Computed values

Q: What does hybrid DFT (HSE06) give for the (100) face of TlInF3 (I4/mmm, no. 139) (8.6 Å thick layer)?
A: The electron affinity (EA) is 2.70 eV.